Calculated properties

Crystal; Symmetry; System; Theory; Remark; Result
gaseous Ta(NMe2)2; -; name: bis(dimethylamido)tantalum; binary-encounter-Bethe (BEB) theory on Hartree-Fock orbitals with an ωB97M-V threshold; "not checked against measurements; Hartree-Fock's electronic state may differ from DFT's"; "total electron-impact ionization cross section at 50 eV 20.5 Å²; total electron-impact ionization cross section at 70 eV 21.3 Å²; total electron-impact ionization cross section at 100 eV 20.6 Å²; total electron-impact ionization cross section at 200 eV 16.1 Å²; total electron-impact ionization cross section at 500 eV 9.42 Å²; total electron-impact ionization cross section at 1000 eV 5.70 Å²"
reaction Ti(cyclo[CCHCHCHCH])(Cp)* → Ti(Cp)* + cyclo[CCHCHCHCH]* on Si-terminated C54-TiSi2(111); -; -; r²SCAN+rVV10//rev-vdW-DF2; "this method puts whole depositions too far uphill; the surface itself rearranges"; reaction energy with each species adsorbed separately 0.01 eV
bare Ru(0001) slab; -; "(1-ethyl-1,4-cyclohexadiene)(ethylbenzene)ruthenium adsorbed on a full inhibitor layer of acetylacetone (enol) (bound by Hacac → C5H7O2* + ½ H2; 2.5 per nm²), cell footprint 1.57 nm²"; transition-state theory on rev-vdW-DF2//r²SCAN+rVV10; "not checked against measurements; with estimated vibrations"; "Arrhenius activation energy for molecular desorption (250 °C) 0.80 eV; 150 °C rate constant for desorption as the intact molecule, as log10(k/s⁻¹) 9.6; 250 °C rate constant for desorption as the intact molecule, as log10(k/s⁻¹) 11.4; 350 °C rate constant for desorption as the intact molecule, as log10(k/s⁻¹) 12.6"
a-InGaZnO (In:Ga:Zn = 4:2:3); -; O atom (bonded to 2 In, 1 Ga and 1 Zn at 1.97 to 2.23 Å), quenched, defect-free, sample ID 2; HSE06 on r²SCAN geometries; "such values missed their lab check; a learned potential made the glass"; ¹⁷O C_Q -3.49 MHz
F⁺ elimination from TeOF2⁺ in vacuum to yield TeOF; -; -; ωB97M-V//ωB97X-D3(BJ); not checked against measurements; fragmentation energy at 0 K 10.50 eV
the Σ37 (610)[001] symmetric tilt grain boundary in bcc W; -; -; r2SCAN; -; nearest-neighbour W–W spacing (minimum) 2.56 Å
a-InGaZnO (In:Ga:Zn = 2:1:2); -; "Zn atom (bonded to 4 O; to 5 O without the defect; 2.95 Å from the defect) at interstitial H (charge -1; as H on metal; nearest metals Zn at 1.8 Å, In at 1.8 Å, Zn at 3.0 Å, Ga at 3.0 Å and In at 3.0 Å)"; r2SCAN; "such values missed their lab check; a learned potential made the glass; usually not the lowest form at this charge; includes a lasting rearrangement of the glass"; "⁶⁷Zn quadrupole coupling constant (C_Q) 19.7 MHz; ηQ 0.47"
Ir(111) (clean surface); -; "C atom (in C14H17Ru; bonded to 3 C, and to Ir of the surface) of reacted Ru(EtCp)2 (split into C14H17Ru (on Ir) and H (on Ir)), coverage 0.98 × 10¹⁴ cm⁻²"; r²SCAN ΔSCF on r²SCAN+rVV10 geometries; "not checked against measurements; other products may be lower"; "core-level C 1s binding-energy shift (relative to C bonded to 3 C and Ru in gaseous Ru(EtCp)2, after adding the adsorbate-free surface's work function) -0.06 eV; initial-state part of the C 1s shift (relative to C bonded to 3 C and Ru in gaseous Ru(EtCp)2, after adding the adsorbate-free surface's work function) 2.36 eV; final-state (screening) part of the C 1s shift (relative to C bonded to 3 C and Ru in gaseous Ru(EtCp)2, after adding the adsorbate-free surface's work function) -2.42 eV"
gas-phase reaction Te(NMe2)2 → Te(NMe2) + NMe2; -; -; a collision-limit estimate on CCSD(T)//PBE0-D3(BJ); not checked against measurements; "log10(k∞,max/s⁻¹) at 200 °C -0.2; log10(k∞,max/s⁻¹) at 300 °C 3.3; log10(k∞,max/s⁻¹) at 400 °C 5.7"
reaction Ni(tmeda)Cl2* → Ni(CH3N(CH2)CH2CH2N(CH3)CH3)Cl2* + H* on Al/Ni-terminated NiAl(110) precovered with 12.2 Al per nm²; -; 1.64 nm² cell, tmeda: tetramethylethylenediamine; RPBE//rev-vdW-DF2; "only an estimate, as no saddle converged; may be bound too weakly, as this method favours another spin; it binds differently on the clean surface"; ΔΔE_TS (covered − clean, each vs. gas phase) -0.95 eV
reaction Ti(CH3NCH2)(N(CH3)2)Cl2* → Ti(N(CH3)2)Cl2* + CH3NCH2* on N/Ti-terminated TiN(100); -; -; RPBE//rev-vdW-DF2; this method puts whole depositions too far uphill; reaction energy with each species adsorbed separately 0.88 eV
reaction Cu(dmap)* → Cu* + dmap* on Al-terminated θ-CuAl2(001); -; dmap: 1-dimethylamino-2-propoxide; rev-vdW-DF2; "the saddle has no imaginary mode on a rigid slab; the surface itself rearranges"; "r(Cu···N) of the scissile bond in the transition structure 3.15 Å; q_Bader(ads) at the TS -2.15 e; zero-point energy correction to the forward activation energy -0.03 eV"
zincite (zinc monoxide); -; Si-vacancy pair (Si_{Zn}–Va_{Zn}), charge +2, spin 1, about Cs symmetry, nucleus: Zn with 4 O at 1.93 to 2.01 Å, 2.01 Å from the atom with the most spin, mean of 2 alike; HSE06; the isotropic part lacks core polarization; "isotropic part of the zinc-67 hyperfine coupling -8.77 MHz; axial component (A∥ − A_iso)/2 of the ⁶⁷Zn hyperfine tensor 1.06 MHz"
a-InGaZnO (In:Ga:Zn = 3:1:1); -; nearest metal to an H on metal at an O vacancy holding one H (charge +1); HSE06 ΔSCF on r²SCAN geometries; "not checked against measurements; a learned potential made the glass; without the cell's charged background, about 0.2 eV higher per unit of positive charge"; "ΔEB(Ga 2p) relative to the Ga average in the defect-free film (mean of 4 sites where the atom is Ga) 0.18 eV; lowest shift in Ga 2p core-electron binding energy (ΔCEBE) among 4 gallium sites, measured from the gallium mean in the defect-free film -0.07 eV; ΔBE(Ga 2p) relative to the Ga mean in the defect-free film (max of 4 Ga sites) 0.52 eV"
pseudomorphic Zn/V(110); -; -; r²SCAN+rVV10; "this method missed its lab check on wetting; the slab's magnetism may be an artefact"; "incremental formation energy per atom of layer 2 vs. unstrained bulk metal -0.11 eV; incremental formation energy per atom of layer 3 vs. unstrained bulk metal 0.00 eV; ΔE_bury per atom (first ML beneath one substrate layer) 0.87 eV"
gas-phase dissociative electron attachment e⁻ + Se(NH2)(OiPr) → Se(NH2)⁻ + OiPr; -; -; CCSD(T)//ωB97X-D3(BJ); not checked against measurements; reaction threshold energy from thermochemistry at 0 K 1.00 eV
F-terminated m-HfO2(-111) (18.3 F nm⁻²); -; reacted AlMe3 (split into CH3Al (on F) and C2H6 (with no bond to the surface)), coverage 0.76 × 10¹⁴ cm⁻²; r²SCAN on r²SCAN+rVV10 geometries; "the surface is metastable, as it has a lower form; other products may be lower"; change in vacuum level on adsorption (after minus before) -1.04 eV
4H-SiC; P63mc; N on C's site, 4H polytype, hexagonal (h) C site, charge +1, no free-carrier scattering, averaged over directions; HSE06 (partly with r²SCAN force constants) + T-matrix and Boltzmann transport; "the same calculation in r2SCAN missed its lab check on dopants that give free carriers; the defect's scattering is probably a little low"; "lattice thermal conductivity at 300 K for a defect concentration of 1 × 10¹⁷ cm⁻³ 472 W/m·K; 300 K lattice thermal conductivity at a defect density of 1E18 cm-3 471 W/m·K; lattice thermal conductivity κl (300 K, 1e19 defects/cm³) 470 W/m·K; lattice contribution to the thermal conductivity at 300 K with 1 × 10²⁰ defects per cm³ 455 W/m·K; phononic thermal conductivity at 300 K with 1 × 10²¹ defects per cubic centimetre 374 W/m·K"
hafnon (hafnium(IV) silicate); -; oxygen divacancy (Va_{O}–Va_{O}), charge 0, atom: Hf with 6 O at 2.10 to 2.30 Å, 2.2 Å from the defect; r²SCAN ΔSCF; "such values missed their lab check, which had only other elements; the frozen core may make Hf's shifts 10 to 20% too large"; "Hf 4f core-level binding energy shift from the defect-free crystal -1.13 eV; initial-state contribution to the Hf 4f core-level shift relative to the perfect crystal -0.49 eV; screening contribution to the Hf 4f binding-energy shift with respect to the pristine crystal -0.64 eV"
a-InGaZnO (In:Ga:Zn = 2:3:1); -; "O atom (bonded to 2 Ga; 2.65 Å from the defect) at interstitial H (charge -1; as H on metal; nearest metals Ga at 1.5 Å, Ga at 1.9 Å, Ga at 3.1 Å, Ga at 3.6 Å and In at 3.8 Å)"; r2SCAN; "such values missed their lab check; a learned potential made the glass; usually not the lowest form at this charge; includes a lasting rearrangement of the glass"; "¹⁷O C_Q -5.21 MHz; ηQ 0.61"
β-phase Ga2O3 (C2/m) at a doping level of 3.2×10²¹ cm⁻³ (Ta substituting for 8.33% of the Ga atoms); -; neutral dopant in a periodic supercell, site coordinated by 6 O, undoped r2SCAN lattice parameters, without SOC; LAK on r²SCAN geometries; "not checked against measurements; dopant states pin the Fermi level, so the carrier count is an estimate"; "mean energy of the minority-spin Ta d level in the conduction band (above the valence band edge) 6.17 eV; bottom of the minority-spin Ta d level in the conduction band (above the valence band edge) 5.79 eV; top of the minority-spin Ta d level in the conduction band (above the valence band edge) 6.67 eV; electron filling of the minority-spin tantalum d level within the conduction band 0.0 %; share on Ta of the minority-spin Ta d level in the conduction band 64 %"
monolayer MoS2, after replacing 11.5 S per nm² by 2 O each; -; reaction S(surface) + 2 H2O(g) → 2 O(surface) + H2S(g) + H2(g), 1.40 nm² cell; r²SCAN+rVV10; "not checked against measurements; a rebuilt layer, which a real surface needn't reach"; "average reaction energy from zero to this coverage 2.20 eV; ΔEr averaged over the coverage interval starting at 8.6 nm⁻² and ending at this coverage 1.55 eV"
monoclinic (P21/c) HfO2 with Ba on 3.12% of the cation sites and compensating vacancies on 1.56% of the O sites; -; clamped to the polar phase's (111) plane at +3% biaxial strain, in its own lowest orientation, one quasi-random Hf31BaO63 cell; r²SCAN+rVV10; -; "mean Born dynamical charge of Ba 2.89 e; mean Born dynamical charge of Hf 5.14 e; mean Born dynamical charge of O -2.57 e"
nitrogen-on-oxygen substitutional defect in InGaZnO4 (amorphous, 270 K/ps cooling); -; O site originally coordinated by Ga (1.84 Å), two Zn (2.05 and 2.18 Å) and In (2.14 Å); r2SCAN; "a learned potential made the glass; not checked against measurements, and a related check on crystals missed; a single hole may be bound too weakly; one site in one model; the holes would rather be in the valence band"; effective correlation energy U 0.64 eV